DFT results

tetragonal TaFe6Ga [P4/mmm], +3% uniaxial strain along [001]
functional: GGA-PBEsol
mean transverse strain ε_trans: -1.083 %

tetragonal Mg3La4Ag [P4/mmm]
functional: GGA-PBEsol
formation enthalpy: -0.13 eV per atom